DFT results

compound  system  method  remark  energy of the saddle point relative to the starting site (without zero-point energy) [eV]
subsurface H migration toward the (111) surface of Ir  adsorbed hydrogen at 10.3 atoms per nm² (6 per cell), only the most loosely bound atom below the surface, moving from its most favorable site between 2.15 and 4.3 Å deep to the most favorable one at most 2.15 Å deep  rev-vdW-DF2  not checked against measurements; not the effective barrier, as the route passes a lower minimum that would trap the atom  0.31